{"compound": "surface reaction CH3C(O)2CHC(CH2)O(ads) + O(ads) → CH3C(O)2CC(CH2)O(ads) + OH(ads) on Rh(211)", "method": "optB88-vdW//rev-vdW-DF2", "remark": "the same calculation in rev-vdW-DF2 missed its lab check", "Ea relative to separately adsorbed reactants [eV]": 1.69}
{"compound": "SiH4–MoSi2(110) adsorption system (tetragonal substrate, molybdenum/silicon surface termination)", "method": "detailed balance with unit sticking on optB88-vdW//rev-vdW-DF2", "remark": "the same calculation in rev-vdW-DF2 missed its lab check on binding energies", "desorption rate constant at 200 °C, log10(k/s⁻¹)": 3.5, "desorption rate constant at 300 °C, log10(k/s⁻¹)": 5.6, "desorption rate constant at 400 °C, log10(k/s⁻¹)": 7.1}
{"compound": "AlCl3 adsorbed on the clean AlN(10-10) surface", "system": "coverage 1.08 per nm², intact", "method": "ωB97M-V//r2SCAN+rVV10", "remark": "not checked against measurements; counts from the monomer, though the vapour can be largely dimers; at best metastable, as a reacted form is lower in r2SCAN+rVV10", "adsorbate binding energy Eb (more negative = stronger binding) [eV]": -4.40}
{"compound": "OH/H2O-terminated GaN(0001), with OH on 3/4 and H2O on 1/4 of the topmost Ga atoms", "system": "reaction OH* + aniline → NHPh* + H2O, 1.05 nm² cell, gas at 10 Pa", "method": "transition-state theory on ωB97M-V//r2SCAN+rVV10", "remark": "r2SCAN+rVV10 missed its lab check on sticking probabilities; other bonds change too; the polar slab has an unscreened field; the slab has a lower form", "log10 of the site-normalized net reaction rate in s⁻¹ at 150 °C, with competing channels neglected": -9.5, "log10 of the site-normalized net reaction rate in s⁻¹ at 250 °C, with competing channels neglected": -8.3, "log10 of the site-normalized net reaction rate in s⁻¹ at 350 °C, with competing channels neglected": -7.5, "log10 of the site-normalized net reaction rate in s⁻¹ at 450 °C, with competing channels neglected": -6.9}
{"compound": "non-polar Pbcn phase of HfO2 with 6.25% of the cations replaced by Ce", "system": "clamped to the polar phase's (001) plane at -1% biaxial strain, in its own lowest orientation, one quasi-random Hf30Ce2O64 cell", "method": "r2SCAN+rVV10", "effective coordination number around Ce": 5.8, "average length of bonds to Ce [Å]": 2.233, "effective coordination number around Hf": 5.8, "average length of bonds to Hf [Å]": 2.085, "effective coordination number around O": 2.9, "average length of bonds to O [Å]": 2.090}
{"compound": "decomposition of adsorbed CF2C(O)CC(CF)O to adsorbed CF2C(O)CCO and adsorbed CF on the Cu(111) surface", "method": "RPBE//rev-vdW-DF2", "remark": "not checked against measurements", "reaction energy at infinite separation of the adsorbed species [eV]": -0.14}
{"compound": "the reaction MoO(acac)* → Mo(acac)* + O* on Mo(110)", "system": "acac: acetylacetonate", "method": "harmonic transition-state theory on r2SCAN+rVV10//rev-vdW-DF2", "remark": "the same calculation in rev-vdW-DF2 missed its lab check on barriers; the barrier may be far too high, as the path may not begin at the reactant's lowest pose", "log10(kf/s⁻¹) at 200 °C": 0.8, "log10(kf/s⁻¹) at 300 °C": 2.9, "log10(kf/s⁻¹) at 400 °C": 4.3, "log10 of the reverse rate coefficient in s⁻¹ per surface site at 300 °C, for unit coverages of the reacting species": 5.3}
{"compound": "InGaZnO4 in the amorphous phase", "system": "In atom (bonded to 5 O; 2.73 Å from the defect) at an O vacancy holding one H (charge -1; as H on metal; the missing O was bonded to 1 In and 3 Zn; nearest metals In at 1.4 Å, Zn at 2.2 Å, Zn at 2.4 Å, Zn at 3.0 Å and In at 3.2 Å)", "method": "r2SCAN meta-GGA", "remark": "such values missed their lab check, which had only other elements; a learned potential made the glass; metals trap two of the electrons, and in HSE06 such forms are almost never as stable as charge +1; includes a lasting rearrangement of the glass", "¹¹⁵In quadrupolar coupling constant C_Q [MHz]": 273, "quadrupolar asymmetry parameter ηQ": 0.72}
{"compound": "Lu3Ru2Ge3", "space_group": "Cmcm", "system": "r2SCAN structure, axes a < b < c", "method": "r2SCAN meta-GGA", "Sharvin conductance per unit area through the (111) plane [×10¹⁵ S/m²]": 0.286}
{"compound": "an O vacancy near the interface of HfO2 on Si(001)", "system": "2.6 Å into the amorphous HfO2 from interface 2, the lower (001) face of Si against HfO2, at a site bonded to 3 Hf", "method": "TASK", "remark": "one site in one model; one charge is only metastable; the glass itself may hold the carrier; a lower structure may be missing; the same calculation in HSE06 missed its lab check", "(+2/+1) charge transition level above the Si VBM [eV]": 1.09}
{"compound": "pair of neutral Cl and Os atoms in vacuum", "system": "lowest electronic state found, head-on collision, by centre-of-mass energy", "method": "scalar-relativistic Hartree-Fock", "remark": "not checked against measurements; lacks spin-orbit coupling, which matters here", "distance of closest approach r0 at E = 1 eV [Å]": 1.822, "distance of closest approach r0 at E = 3 eV [Å]": 1.732, "distance of closest approach r0 at E = 10 eV [Å]": 1.553, "distance of closest approach r0 at E = 30 eV [Å]": 1.335, "distance of closest approach r0 at E = 100 eV [Å]": 1.066}
{"compound": "α-quartz silica", "system": "C interstitial (C(i)), charge 0, C1 symmetry", "method": "HSE06 at r2SCAN's lattice", "C–O bond length at the defect [Å]": 1.222}
{"compound": "fragmentation of gas-phase Co(CO)3(NO)⁺ to CO⁺ and neutral Co(CO)2(NO)", "method": "ωB97M-V//ωB97X-D3(BJ)", "remark": "not checked against measurements; spin-contaminated", "ΔE_diss(0 K) [eV]": 7.86}
{"compound": "Y2O3 glass", "system": "one H2O molecule", "method": "r2SCAN on r2SCAN+rVV10 geometries", "remark": "not checked against measurements; a learned potential made the glass; for the intact gas, which may also react with the glass", "solution energy E_sol at the lowest-energy site (gas-phase reference, negative = bound, median over 5 simulation cells) [eV]": -0.86}
{"compound": "gaseous EtNH2", "system": "name: ethylamine", "method": "binary-encounter-Bethe (BEB) theory on Hartree-Fock orbitals with an ωB97M-V threshold", "remark": "not checked against measurements", "total electron impact ionisation cross-section at 10 eV [Å²]": 0.0605, "total electron impact ionisation cross-section at 12 eV [Å²]": 0.311, "total electron impact ionisation cross-section at 15 eV [Å²]": 0.861, "total electron impact ionisation cross-section at 20 eV [Å²]": 2.54, "total electron impact ionisation cross-section at 30 eV [Å²]": 5.21, "total electron impact ionisation cross-section at 50 eV [Å²]": 7.56}
{"compound": "gas-phase dissociative ionization e⁻ + AlH(OiPr) → AlH + OiPr⁺ (rearranged) + 2 e⁻", "method": "r2SCAN-D4//ωB97X-D3(BJ)", "remark": "not checked against measurements", "thermodynamic threshold (T = 0 K) [eV]": 9.32}
{"compound": "splitting of chemisorbed SiHBr into adsorbed SiH and a bromine adatom on Si-terminated TaSi2(10-12)", "method": "r2SCAN+rVV10//rev-vdW-DF2", "remark": "not checked against measurements; the surface itself rearranges", "reaction energy at infinite separation of the adsorbed species [eV]": -0.49}
{"compound": "pentatitanium trisilicide", "space_group": "P63/mcm", "system": "vacancy-mediated Pt diffusion, on Ti's site, paired with a vacancy of Ti", "method": "PBEsol on r2SCAN geometries", "remark": "the same calculation in r2SCAN missed its lab check; a lower electronic state may exist", "activation energy of diffusion at a fixed vacancy concentration [eV]": 2.29}
{"compound": "CsCl-type NiAl(110) with one adsorbed O atom per cell", "system": "93 Å² surface cell", "method": "r2SCAN meta-GGA", "remark": "not checked against measurements", "k∥-conserving fraction of electron reflection": 0.64, "fraction of electrons reflected into a different band": 0.07}
{"compound": "wurtzite GaN doped with 16.7% Lu on the cation sites", "system": "(0001) film at -3% biaxial strain, one quasi-random Ga40Lu8N48 cell", "method": "r2SCAN+rVV10", "remark": "this method missed its lab check", "ε∞ (E ⊥ c)": 5.52, "electronic dielectric constant along [0001]": 5.82}
{"compound": "trivalent Ge center back-bonded to two Ge atoms and one O atom near the Ge(001)/SiO2 interface", "system": "0.6 Å into the Ge from interface 1, total charge 0, reaction: Ge• + H2O → Ge-OH + H", "method": "r2SCAN+rVV10", "remark": "one path at one site in one model; the bonds that change differ from those named; the released atom ends up bonded, not free; not checked against measurements", "ETS relative to neutral DB + H2O(g) [eV]": 0.58, "formation energy of the final state from the neutral dangling bond and gas-phase H2O [eV]": 0.32}
{"compound": "H-terminated Si(100)-(2×1) (one H per dimer atom)", "system": "F atom (in C4F5; bonded to C; F-C 1.31 Å; one of 4 alike) of reacted hexafluorobutadiene (split into C4F5 (on Si) and F (on Si)), coverage 0.85 per nm²", "method": "r2SCAN+rVV10", "remark": "other products may be lower", "vertical position with respect to the top non-H surface atom prior to adsorption [Å]": 3.7}
{"compound": "clean TiN (100) facet", "system": "reaction Mo(NMe2)4 → C8H23MoN4* + H* (by C-H scission, on the surface's metal atoms; Mo(NMe2)4 = tetrakis(dimethylamido)molybdenum) at a full inhibitor layer of aniline (bound by aniline → C6H6N* + ½ H2; 4.5 per nm²), less one molecule per cell,, 1.78 nm² cell", "method": "rev-vdW-DF2//r2SCAN+rVV10", "remark": "not checked against measurements; other bonds change too", "final-state energy with products adsorbed, relative to reactants at infinite separation [eV]": 0.63}
{"compound": "hydrogen interstitial (H_i) in amorphous In-Zn oxide with In:Zn = 1:2", "system": "mean over O sites bonded to 2 In + 1 Zn", "method": "r2SCAN meta-GGA", "remark": "a learned potential made the glass; not checked against measurements", "site energy relative to the O-site mean in charge state +1 [eV]": -0.22}
{"compound": "SiC", "space_group": "P63mc", "system": "recoiling Si atom, 4H polytype, on one of the polytype's inequivalent sites, bonded to 4 C, 192-atom cell at 0 K, kicked along [-0.2 -0.8 1 0.35], 54° from pointing at a bonded neighbour, on a line that passes 0.7 Å from the Si atom 4.3 Å ahead, one trajectory after a recoil of 67.5 eV", "method": "PBEsol on r2SCAN geometries", "remark": "not checked against measurements", "maximum potential energy along the trajectory relative to the perfect crystal [eV]": 50.43}
{"compound": "CH3NCCH2 adsorbed on Sc/Si-terminated ScSi(010) (axes c < a < b)", "method": "rev-vdW-DF2", "remark": "this method missed its lab check on binding energies", "harmonic ΔG_ads at 200 °C, 10 Pa [eV]": -1.37, "harmonic ΔG_ads at 300 °C, 10 Pa [eV]": -1.09, "harmonic ΔG_ads at 400 °C, 10 Pa [eV]": -0.80}
{"compound": "O-vacancy defect with H and F added, near the a-Al2O3/a-InGaZnO4 heterointerface", "system": "0.4 Å into the amorphous Al2O3 from interface 2", "method": "TASK", "remark": "one site in one model; shallow levels aren't counted; includes a wider rearrangement of the stack", "stable charge state q at EF = EV (amorphous InGaZnO4) [e]": 2, "equilibrium defect charge in the n-type limit, EF = EC of amorphous InGaZnO4 [e]": 0.00}
{"compound": "amorphous InGaZnO_x (In/Ga/Zn molar ratio 2/3/1)", "system": "O atom (bonded to 1 In and 2 Ga; 3.65 Å from the defect) at interstitial H (charge -1; as H on metal; nearest metals Ga at 1.8 Å, In at 2.0 Å, Ga at 2.8 Å, Ga at 3.0 Å and Ga at 3.2 Å)", "method": "r2SCAN meta-GGA", "remark": "not checked against measurements; a learned potential made the glass; usually not the lowest form at this charge; without the cell's charged background, about 0.2 eV higher per unit of positive charge; with the core hole its sign may differ", "ΔEB(O 1s, initial state) with respect to the pristine-film O average [eV]": -0.23, "ΔEB(O 1s, initial state) with respect to the same site in the defect-free cell [eV]": -0.40}
{"compound": "gas-phase silylation CoCp2 + SiH4 → Co(SiH3)Cp + CpH", "method": "ωB97X-D3(BJ)", "activation entropy at 298 K and 1 bar (from separated reactants, quartet path) [J/(mol K)]": -116.6, "zero-point contribution to the activation enthalpy (from separated reactants, quartet path) [kJ/mol]": 0.9}
{"compound": "Si dangling bond with three C neighbors and an added F atom near the polar 4H-SiC/SiO2 interface in model 3", "system": "0.7 Å into the 4H-SiC from interface 1, the Si face, (0001), of 4H-SiC against SiO2", "method": "r2SCAN meta-GGA", "remark": "one site in one model; the site was built around H, so may be tight; a lower structure may be missing; not checked against measurements", "energy gain on capture of a free F atom (positive if bound) without change of the charge state 0 [eV]": 6.65, "Eb(F) (free-atom reference, EF = EV of 4H-SiC, positive if bound) [eV]": 5.58, "energy released on binding a free F atom with the Fermi level in the middle of the 4H-SiC band gap [eV]": 6.65, "F binding energy Eb (free-atom reference, positive if bound, EF at the 4H-SiC CBM) [eV]": 6.48}
{"compound": "F⁻-mediated splitting of Y(OH)F(H2O)-OY(OH)2(H2O) (Y2O3 model cluster) at its Y–O bond under aqueous conditions", "system": "3 further explicit waters, etchant at 1 mol/L, a path on which the metal first binds the new group", "method": "LC-ωPBE-D3(BJ)/SMD//B3LYP-D4", "remark": "this method missed its lab check; the metal has fewer neighbors than in many solids, so may react far more easily than its film; the metal may hold too few waters; ωB97M-V's barriers on metals are below measured ones; forms with a further bridge, which can be much lower, were left out", "maximum Gibbs energy rise from the reactants or any minimum to a later transition state at 25 °C [kJ/mol]": 40.8, "log₁₀(k_TST/s⁻¹) per bond (25 °C, [etchant] = 1 M)": 5.6}
{"compound": "pair of neutral He and Cd atoms in vacuum", "system": "lowest electronic state found, positive if the Cd end is positive", "method": "scalar-relativistic r2SCAN", "dipole moment at a separation of 0.3 Å [D]": 0.04, "dipole moment at a separation of 0.35 Å [D]": -1.23, "dipole moment at a separation of 0.4 Å [D]": -1.28, "dipole moment at a separation of 0.45 Å [D]": -1.36, "dipole moment at a separation of 0.5 Å [D]": -1.49, "dipole moment at a separation of 0.6 Å [D]": -2.00}